1. CCHCHCO adsorbed on the Ir(211) surface: rev-vdW-DF2 shortest C–Ir bond length between adsorbate and surface 1.98 angstrom, shortest O–Ir bond length between adsorbate and surface 2.11 angstrom, d_max(C-C) within the adsorbate 1.45 angstrom, intra-adsorbate C–H bond length 1.09 angstrom, intra-adsorbate C–O bond length 1.28 angstrom
2. CH3N(CH)CH2 adsorbed on Al/Ir-terminated IrAl(110): rev-vdW-DF2 shortest C–Ir bond length between adsorbate and surface 1.98 angstrom, r_max(C–N), adsorbate-internal bonds 1.48 angstrom